Simulation summary

1. α-cristobalite SiO2(101) surface with 4.9 single silanol groups per nm², C atom (in C9H17N2O3Zr; bonded to 3 H and N; one of 4 alike) of the adsorbed product of the step O-Zr(C5H5)(NMe2)2* + O3 → O-Zr(NMe2)2(C5H5O3)* (earlier: ZrCp(NMe2)3 binds at O-H and loses NMe2 as HNMe2), at a coverage of 0.61/nm²: HSE06 ΔSCF on r²SCAN+rVV10 geometries (remark: not checked against measurements; the product may have lower forms) XPS chemical shift of C 1s relative to carbon bonded to 3 H and N in gaseous cyclopentadienyl tris(dimethylamino)zirconium 0.04 eV
2. hydrogen-passivated Si(100)-2×1 surface with a single H on every dimer atom, C atom (in C4H10O2Sb; bonded to 3 H and C; one of 2 alike) of the adsorbed product of the step Si-H* + Sb(OEt)3 → Si-Sb(OEt)2* + EtOH, at a coverage of 0.85/nm²: HSE06 ΔSCF on r²SCAN+rVV10 geometries (remark: not checked against measurements; the product may have lower forms; less sure, as electrons probably drifted into a level that the hole pulls down) core-level C 1s binding-energy shift (relative to C bonded to 3 H and C in gaseous Sb(OEt)3) -1.04 eV
3. hydroxylated rutile SnO2(110), with 4.7 terminal OH and 4.7 bridging OH per nm², C atom (in CH4InO; bonded to 3 H and In) of the adsorbed product of the step O-InMe2* + H2O → O-InMe(OH)* + CH4 (earlier: InMe3 binds at O-H and loses Me as CH4), coverage 0.78 per nm²: r²SCAN ΔSCF on r²SCAN+rVV10 geometries (remark: not checked against measurements; the product may have lower forms) chemical shift ΔE_b of the C 1s core level relative to C with 3 H and one In as bonded neighbours in an isolated In(CH3)3 molecule 0.47 eV, initial-state term of the C 1s BE shift, ref. C bonded to 3 H and In in gaseous InMe3 1.41 eV, final-state component of the C 1s XPS shift relative to C with 3 H and In neighbors in gaseous trimethylindium -0.94 eV
4. SiO2 on the polar faces of 4H-SiC, C atom (bonded to 4 Si at 1.87 to 2.01 Å; 2.9 Å from the defect's centre; 1.5 Å into the 4H-SiC from the interface at the Si face (0001) of 4H-SiC) at a C vacancy (charge 0; 3.8 Å into the 4H-SiC from the interface at the Si face (0001) of 4H-SiC) in a stack: HSE06 ΔSCF (remark: atoms' shifts narrowly missed their lab check; one small model of the interface) C 1s core-level shift relative to the same atom in the defect-free structure 0.16 eV